According to rVV10, a sheet of MnSnSe4 in P2/m (2 ML) has a cleavage energy of 0.42 J m⁻².
According to r²SCAN+D3(BJ), BiSb3S2Se2Te2 in Pm has a formation enthalpy of -0.28 eV per atom.
According to rMS-RPBEl, Sn3GeSe4 in P2/c has a calculated VBM–CBM gap of 0.00 eV.
According to r2SCAN, the (010) surface of W3Ag in Immm (6.6 Å thin film) has a density of electronic states g(E) within roughly 0.2 eV on either side of the Fermi level of 0.922 states/eV per atom.